Computed values

| Crystal | Symmetry | Case | Theory | Remark | Formation energy E_f [eV] |
|---|---|---|---|---|---|
| Mg3Hf3Zr | P63/m | neutral Zr vacancy, 28-atom cell, from the pure elements | SCAN+rVV10 | doubtful: it includes the strain energy of another functional's geometry | 2.88 |